Computed values

Within DFT-r2SCAN, rhombohedral MoO3 (molybdenum trioxide) (R3c, #161) (for T = 300 K) is found to have a frequency below which heat is carried (50%) of 89 cm-1 and a frequency below which heat is carried (90%) of 288 cm-1. Within r²SCAN+rVV10 and r²SCAN, monoclinic SeS2 (selenium disulfide) (C2, #5) (remark: signs depend on the cell's orientation) is found to have a piezoelectric stress coefficient (e34) of -0.08 C/m² and a piezoelectric stress coefficient (e36) of 0.00 C/m². monoclinic CuSO4 (copper sulfate) (C2/c, #15) (for T = 600 K) was studied in DFT-r2SCAN, where its median speed (heat carriers along the worst direction) equals 1.5 km/s and its median lifetime (heat carriers along the worst direction) equals 4.3 ps. The O 1s core level of ilmenite-type zinc metatitanate (reference: IrO2, in space group 136) was studied in DFT-r2SCAN, where its binding energy from the valence band top equals 527.92 eV, its binding energy shift equals -2.08 eV, its initial state part of the shift equals -3.29 eV and its screening part of the shift equals 1.21 eV. Within r²SCAN+rVV10, trigonal AgScTe2 (P-3m1, #164) is found to have an isochoric specific heat at 298 K of 0.238 J/(g K). orthorhombic LuMn2O5 (Pbam, #55) was studied in r²SCAN+U and HSE06, where its electronic permittivity equals 5.36, its ionic permittivity equals 8.45, its refractive index equals 2.32, its birefringence equals 0.307, its reflectance below the gap equals 0.158 and its electronic polarisability equals 12.1 Å³ per formula unit. rhombohedral BiZnO3 (R3, #146) was studied in r²SCAN + spin-orbit coupling (remark: The undoped crystal's own electrons and holes change the coefficient by 10 μV/K or more up to 10¹⁸ per cm³ at 600 K and up to 10¹⁹ at 900 K, and the second set's often at heavier doping and lower temperature too. Those values, of which some even have their sign reversed, hang on the gap, and on giving electrons and holes the same relaxation time. r2SCAN usually makes a gap too narrow. HSE06 gives these bands a gap of 1.46 eV), where its undoped Seebeck coefficient (a, 600 K) equals -203 μV/K, its undoped Seebeck coefficient (a, 900 K) equals -175 μV/K, its undoped Seebeck coefficient (c, 600 K) equals -311 μV/K and its undoped Seebeck coefficient (c, 900 K) equals -263 μV/K. Within DFT-r2SCAN, orthorhombic TiRu3O8 (Immm, #71) (for T = 300 K) is found to have a median free path (heat carriers) of 60 nm, a median speed (heat carriers) of 3.9 km/s and a median lifetime (heat carriers) of 13 ps.